MnCr₂SnO₆ (manganese chromium tin oxide) [R3]
functional: PBEsol
softest optical mode frequency at q = 0 (negative if unstable): 157.0 cm-1

monoclinic copper germanium sulfide, +1% biaxial strain in the (010) plane
functional: PET-OMat-S (machine-learned potential)
softest optical mode frequency at q = 0 (negative if unstable): 59.56 cm-1

K₂MgGeO₄ [I4̄]
functional: r2SCAN
softest optical mode frequency at q = 0 (negative if unstable): 92.63 cm-1
mean high-frequency relative permittivity: 2.660
zero-frequency electronic refractive index (directional average): 1.631
optical birefringence (extraordinary minus ordinary): -0.011

NiAg₃ intermetallic [P4/mmm]
functional: EAM (force field)
softest optical mode frequency at q = 0 (negative if unstable): 84.51 cm-1

HfAuAl [P-6m2]
functional: MACE-MPA-0 (machine-learned potential)
softest optical mode frequency at q = 0 (negative if unstable): 75.77 cm-1

Ga₂AlN₃ (gallium aluminum nitride) [C222₁]
functional: PBEsol
softest optical mode frequency at q = 0 (negative if unstable): 178.4 cm-1
Tr(κ_L)/3 at 300 K: 94.39 W m⁻¹ K⁻¹
isotropic average of the lattice thermal conductivity tensor at 300 K in the absence of isotopic disorder: 100.7 W m⁻¹ K⁻¹

Mg₂ScPb intermetallic [P4/mmm]
functional: r2SCAN
softest optical mode frequency at q = 0 (negative if unstable): 122.2 cm-1

CdHgZn2Se4 [P3m1]
functional: PBEsol
softest optical mode frequency at q = 0 (negative if unstable): 20.41 cm-1

Sn₂GePb₂ [R3̄m]
functional: LDA
softest optical mode frequency at q = 0 (negative if unstable): 18.30 cm-1

L12 titanium trialuminide
functional: SevenNet-l3i5 (machine-learned potential)
softest optical mode frequency at q = 0 (negative if unstable): 219.2 cm-1

K₂CdBr₂Cl₂ [C2/m], -1.5% biaxial strain in the (001) plane
functional: HSE06
softest optical mode frequency at q = 0 (negative if unstable): 48.73 cm-1

ordered Ni₂Sn₀.₅Si₀.₅O₄ [F4̄3m], at 8 GPa
functional: rigid-ion Morse (force field)
softest optical mode frequency at q = 0 (negative if unstable): 146.9 cm-1